First-principles data

Formula; Symmetry; System; Method; Result
CaAu2In; Fm-3m; Cd substituting for Au, 1 in 16; DFT (LDA); near-Fermi-level density of states (DOS, window half-width ≈ 0.4 eV) 0.371 states/eV per atom
Fe3CoPtNi5; Pm; -; DFT (r2SCAN); total magnetic moment per atom 1.43 μ_B/atom